Task: estimate the rev-vdW-DF2 result for Zn_Mo in MoSi2(110) (tetragonal, Mo/Si termination, site depth 2.3 Å) (remark: this method missed its lab check on pure metals).
Answer: substitution energy E_sub (Zn on the Mo site, elemental solid reference states) 3.30 eV and seg. energy (ref. like site at depth 4.6 Å, negative favors this site) -0.32 eV

Q: What does transition-state theory on PBEsol with r2SCAN+rVV10's prefactor give for a single Bi atom adsorbed at an A-type, square-microfaceted step of Os(0001) (remark: the same calculation in r2SCAN+rVV10 missed its lab check on barriers)?
A: The step-down hop rate per path at 25 °C is 1e+09 s⁻¹, the step-down hop rate per path at 100 °C is 4.1e+09 s⁻¹, the step-down hop rate per path at 250 °C is 2e+10 s⁻¹ and the step-down hop rate per path at 400 °C is 4.9e+10 s⁻¹.

Task: estimate the ωB97X-D3(BJ) result for the product complex of the gas-phase abstraction WBr5 + SiCl3 → WBr4 + SiBrCl3 (triplet).
Answer: r_W–Br (bond cleaved in the reaction) 2.79 Å, MBO(W–Br) for the bond broken during the reaction 0.31, distance between the Si and Br atoms that become bonded in the reaction 2.23 Å and Mayer bond order of the Si–Br bond formed in the reaction 1.07

Task: estimate the r2SCAN ΔSCF on HSE06+D3(BJ) geometries result for an O atom (bonded to 3 Hf at 2.14 to 2.23 Å; 5.1 Å from the defect's centre; 2.8 Å into the amorphous HfO2 from the interface) at interstitial H (charge -1; 1.2 Å into the amorphous HfO2 from the interface) in a stack of 1L WSe2 covered by amorphous HfO2 (remark: atoms' shifts narrowly missed their lab check; one small model of the interface).
Answer: O 1s CLS vs. mean BE inside defect-free a-HfO2 -0.41 eV

Q: What does HSE06 on r2SCAN geometries give for an H atom (of a hydroxyl; nearest O at 0.978 and 2.10 Å; its O has Zn at 2.05 Å (which has 4 O), Ga at 2.08 Å (5 O), Zn at 2.15 Å (4 O)) at interstitial H (charge +1; as a hydroxyl; nearest metals Zn at 2.4 Å, Ga at 2.4 Å, Zn at 2.4 Å, Ga at 2.6 Å and Zn at 3.0 Å) in a-Ga-Zn-O (cation ratio Ga:Zn = 1:1) (remark: such values missed their lab check, which had only other elements; a learned potential made the glass)?
A: The electric quadrupole coupling constant C_Q of the ²H nucleus is 0.260 MHz and the asymmetry parameter of the nuclear quadrupole interaction is 0.03.

Task: estimate the r2SCAN result for an oxygen-on-phosphorus substitution paired with a beryllium-on-indium substitution in zinc-blende InP in No. 216 (charge 0, C3v symmetry, atom: the defect's O, with 3 In as neighbours).
Answer: largest wavenumber from the one-atom partial Hessian (rest of the lattice frozen) 399 cm-1, Einstein wavenumber along the intermediate principal axis (all other atoms fixed) 399 cm-1 and single-atom vibrational frequency in the softest direction with all other atoms frozen 219 cm-1

Task: estimate the RPBE result for Sc diffusing along the (11-21)[1-100] STGB of hcp Ru (remark: the same calculation in r2SCAN missed its lab check).
Answer: solute segregation energy from the preferred site in bulk ruthenium (negative for binding) -0.54 eV

Task: estimate the HSE06+rVV10 on r2SCAN+rVV10 geometries result for one Cd atom on free-standing monolayer 1H-MoSe2 with a vacancy of one Mo and all its six Se neighbours (where it lands, in a periodic sheet of 74 atoms).
Answer: highest occupied molecular orbital (HOMO) energy with respect to the vacuum on the atom's side of the sheet -5.66 eV and lowest unoccupied level relative to vacuum on the atom side -5.25 eV

Task: estimate the r2SCAN+rVV10 result for a freestanding HfO2 membrane with (001) faces and 6 cation layers, derived from the polar oIII polymorph (Pca2_1) (polar axis along c, uptake of 2 H2O per face per 26 Å² cell, face polarity as cut) (remark: not checked against measurements; the film left that phase as it relaxed, and what it became depends on the search; sensitive to the arrangement of H; the k-mesh can miss a band edge).
Answer: ionisation energy of the positively polarised face 4.89 eV and ionization potential (IP) of the negative polar face 5.34 eV

Q: What does r2SCAN+rVV10 on rev-vdW-DF2 geometries give for an ordered monolayer of the sulfonic acid C6H6O3S (R-SO3H → RSO3* + ½ H2, R = phenyl) on clean iridium (111) surface (5.24 molecules/nm², 2 per cell) (remark: not checked against measurements)?
A: The bare-substrate work function is 5.64 eV.

Q: What does HSE06 give for interstitial Ag in PbZrO3 in Pbam (remark: this charge state isn't settled)?
A: The d_min(Ag–O), q = -3 is 2.37 Å and the d_min(Ag–O), q = -5 is 2.35 Å.

Task: estimate the r2SCAN+rVV10 result for a surface Rh atom (bonded to 9 Rh, and to Si of the adsorbate; 0.1 Å above the adsorbate-free surface's top heavy atom; one of 3 alike) beside the adsorbed product of the step SiMe3* → SiMe2* + Me* (earlier: SiMe3(NMe2) dissociates at its bond to NMe2) on bare Rh(111) (coverage 1.01 per nm²) (remark: the product may have lower forms).
Answer: minimum Rh–Rh bond length 2.65 Å, maximum Rh–Rh bond length 2.74 Å and d(Rh–Si_ads) 2.32 Å

Q: What does ωB97M-V/SMD//B3LYP-D4 give for the aqueous species ScF2(H2O)–OSc(OH)2(H2O) (reactant, before attack at the bond written as a dash)?
A: The Sc-O WBO (bond to leaving group) is 0.50, the intrinsic atomic orbital partial charge on the central scandium atom is 1.57 e, the charge of the departing O atom in the intrinsic atomic orbital basis is -0.85 e, the highest occupied MO energy is -11.010 eV and the LUMO energy (may be a diffuse state) is 0.459 eV.

Q: What does r2SCAN give for ZrO2 in No. 137 (tetragonal structure, uniaxial tension along [100], other stresses relaxed) (remark: past the first instability in r2SCAN)?
A: The lateral strain in the [010] direction at 2.5% elongation is -1.4 %, the lateral strain in the [010] direction at 5% elongation is -2.7 %, the lateral strain in the [010] direction at 7.5% elongation is -4.0 %, the lateral strain in the [010] direction at 10% elongation is -5.0 %, the lateral strain in the [010] direction at 12.5% elongation is -6.1 % and the lateral strain in the [010] direction at 15% elongation is -7.1 %.

Task: estimate the RPBE + transition-state theory with a kT/h prefactor result for a Si dangling bond (backed by one Ge, one O and one Si) near the interface of HfO2/SiO2 on Si0.75Ge0.25(001) strained to Si (0.6 Å into the Si0.75Ge0.25 from interface 1, the upper (001) face of Si0.75Ge0.25 against SiO2, total charge 0, reaction: Si• + H2O → Si-OH + H) (remark: one path at one site in one model; the released atom ends up bonded, not free; an end point may not be fully relaxed; the products have a lower arrangement; not checked against measurements).
Answer: log10(k_rev/s⁻¹) with zero-point energy correction at 125 °C 6.8 and log10(k_rev/s⁻¹) with zero-point energy correction at 400 °C 9.5

Q: What does HISS + one-dimensional multiphonon theory with HSE06 coupling give for a missing nitrogen atom paired with a zinc-on-gallium substitution in wurtzite GaN (total spin moment of 0 μB in the +2 charge state and 1 μB in the +1 charge state) (remark: one charge is never the lowest (negative U); other routes probably dominate; such values missed their lab check badly, and real capture can be far faster)?
A: The direct multiphonon-emission cross section for conduction-band electron capture at room temperature, q = +2 is 7.5e-20 cm².